Formula  Symmetry  Functional  Remark  Energy of formation [eV per atom]  observed
AlBNAs  P6̄m2, no. 187  PBE+D3(BJ)  -  -0.2  -
HfS2  Fm-3m  PBE  -  -1.2  -
Cu₄AgPt  Cm, no. 8  SCAN  doubtful: it includes the strain energy of another functional's geometry  0.0  -
K2CoF5  C2/m  PBE+U  -  -2.7  -
ReSnSe₄  P2/m, no. 10  MACE-MPA-0 (machine-learned potential)  doubtful: it includes the strain energy of another functional's geometry  -0.2  -
BiSnCuAu  P3m1, no. 156  PBEsol  -  -0.1  -
Al₃LaO₆  R3, no. 146  MACE-MPA-0 (machine-learned potential)  -  -3.2  -
GeSb₂Te₄  I4̄m2, no. 119  PBEsol  -  0.0  GeSb2Te4 (phase not stated): formation enthalpy -92 kJ/mol